Computed values

Formula, Symmetry, Functional, Density ρ [g/cc], Nearest-neighbor distance averaged over all atoms [angstrom], Lattice constant a [angstrom], Length of lattice vector c [angstrom], Average distance from the In site to its first coordination shell [angstrom]
In₂NP, P3m1, PBE, 5.431, 2.296, 3.878, 6.445, 2.285